DFT results

## KScS2 (space group R-3m), (10-14) surface
DFT-r2SCAN results
surface energy: 0.38 J/m2